TASK predicts that near-interfacial V_O in an amorphous SiO2/InGaZnO4 bilayer, both layers amorphous (at a depth of 6.4 Å in amorphous InGaZnO4 from interface 1, with 1 Ga, 1 In and 1 Zn nearest neighbors) (remark: one site in one model; a metastable level in HSE06; the same calculation in HSE06 missed its lab check) has a (+1/0) charge transition level above the a-InGaZnO4 VBM of 1.37 eV.